Compound	System	Method	Remark	Result
bare monoclinic HfO2(-111)	reaction TiCl4 → TiCl3* + Cl* (dissociative adsorption), 1.31 nm² cell	r²SCAN+rVV10	this method missed its lab check on barriers	Ea (from the adsorbed state) 0.36 eV; energy of the transition state with respect to the infinitely separated reactants -2.78 eV; reverse activation barrier Ea,r 0.27 eV
otherwise H-saturated 3C-SiC(001)-2×1 slab	reaction SiCl3CH3(g) → SiCl2CH3* + Cl* (dissociative adsorption) at the two atoms of one dimer (bare Si and bare Si), 1.52 nm² supercell	RPBE//r²SCAN+rVV10	r2SCAN+rVV10 missed its lab check on barriers	activation barrier from the adsorbed state 0.28 eV; TS energy vs. separated reactants 0.60 eV; reverse activation barrier Ea(rev) 1.96 eV; Ea,overall (largest energy increase from any state to a later one) 0.60 eV
LiF(100)	ligand transfer F* + HBr → Br* + HF, which hands Br to a top Li atom (originally bonded to 5 F), 1.18 nm² cell	ωB97M-V//r²SCAN+rVV10	r2SCAN+rVV10 missed its lab check on barriers; a lower path may exist; the saddle may be that of another motion	intrinsic activation energy (relative to the adsorbed reactant) 0.76 eV; ETS relative to the separated reactants 0.55 eV; reverse barrier height referenced to the adsorbed products 0.61 eV
Br-terminated Ge(111) with one Br per top-layer Ge atom	etch step (*Ge)3GeBr + HCl(g) → (*Ge)2GeBrCl + *GeH (HCl breaking the Ge-Ge back bond), 1.25 nm² supercell	rev-vdW-DF2//r²SCAN+rVV10	r2SCAN+rVV10 missed its lab check on barriers	intrinsic activation energy (relative to the adsorbed reactant) 3.15 eV; ETS relative to the separated reactants 2.99 eV; barrier height for the reverse reaction 1.25 eV; Ea,overall (largest rise from any state to a later one) 3.15 eV
Si(110) surface with each topmost Si atom bonded to one H atom	etch step F2(g) → F (on the site's neighbour Si) + F (on the site's own Si), with the surface's Si-Si parted (the first reaction of F2 near the Si-Si back bond of (*Si)(*SiH)SiF2; once the site has reacted with 1 HF), cell area 1.25 nm²	rev-vdW-DF2//r²SCAN+rVV10	r2SCAN+rVV10 missed its lab check on barriers; another bond may react more easily; the saddle may be that of another motion	energy barrier from the adsorbed reactants to the transition state 0.01 eV; ETS (relative to separated reactants) -0.09 eV; backward barrier 7.01 eV; overall activation barrier ΔE‡ (largest uphill difference between any state and a subsequent one) 0.01 eV
clean (111) surface of bixbyite In2O3	ligand transfer O* + POCl3 → O-POCl2* + Cl*, which hands Cl to a top In atom (originally bonded to 5 O), 1.78 nm² supercell	ωB97M-V//r²SCAN+rVV10	not checked against measurements; the ligand ends on another atom	activation barrier relative to the initial state 0.35 eV; ETS relative to the separated reactants -0.81 eV; barrier height for the reverse reaction 2.51 eV; Ea,overall (largest rise from any state to a later one) 0.35 eV
amorphous Al2O3 with a surface OH concentration of 7.2 × 10¹⁴ cm⁻²	etch step *Al + *OH + HF(g) → *Al-F + H2O(g) (HF turning OH into H2O), 1.11 nm² supercell	ωB97M-V//r²SCAN+rVV10	not checked against measurements; a barrierless path may exist; one patch of a glass that a learned potential made; other bonds change too; the surface is metastable, as it has a lower form	intrinsic activation energy (relative to the adsorbed reactant) 0.30 eV; ETS relative to the separated reactants -0.60 eV; reverse barrier height referenced to the adsorbed products 0.14 eV
(0001) surface of β-Si3N4 covered with 6.0 F/nm² and 6.0 NH/nm²	ligand transfer F* + Hhfac → hfac* + HF, which hands hfac to a top Si atom (originally bonded to 3 N and 1 F), 1.50 nm² supercell	ωB97M-V//r²SCAN+rVV10	r2SCAN+rVV10 missed its lab check on barriers	intrinsic activation energy (relative to the adsorbed reactant) 2.23 eV; ETS relative to the separated reactants 1.59 eV; reverse barrier height referenced to the adsorbed products 1.31 eV; maximum energy climb along the path through desorption, from any state to a later one 2.23 eV